Formula & Symmetry & System & Functional & Remark & Result & lab value \\
\hline
GeHfO$_4$ & P2$_1$/m & - & PBE & doubtful & harmonic mean of the directional hole effective masses 3.852 mₑ & - \\
PbB2GeO6 & R-3 & -1.5% biaxial strain in the (0001) plane & mBJ & - & calculated electronic band gap 5.3 eV & - \\
HfSnS$_2$Te$_2$ & - & isolated sheet, +3% in-plane uniaxial strain perpendicular to the shortest lattice vector & RPBE & - & near-Fermi-level density of states (DOS, window half-width ≈ 0.2 eV) 0.256 states/eV per atom & - \\
Y$_2$SSe$_2$ & P$\bar{6}$m2 & - & GW (G₀W₀@PBE) & - & calculated direct gap E$_g$,dir 2.852 eV & - \\
wurtzite BeSe & P6$_3$mc & +3% (0001) biaxial strain, out-of-plane dimension fixed & HSE06@PBE & - & calculated direct gap E$_g$,dir 4.598 eV & unstrained BeSe (zincblende, F-43m): smallest direct gap = 5.5 eV (direct gap at zone centre) \\
ordered Sn$_{0.25}$Ge$_{0.75}$ & P$\bar{4}$m2 & - & PBEsol+SOC & - & volume per atom 26 Å3/atom & - \\
Mg3ZnS4 & P3m1 & - & r2SCAN & - & enthalpy of formation -1.5 eV per atom & - \\
K$_2$PdF$_6$ & Fm$\bar{3}$m & - & r2SCAN & without LO-TO splitting & highest Γ-point phonon frequency 608 1/cm & - \\